First-principles data

Within MACE-MPA-0 (machine-learned potential), BiYSc6O12 in R-3 is found to have an average volume per atom of 13.3 Å3/atom.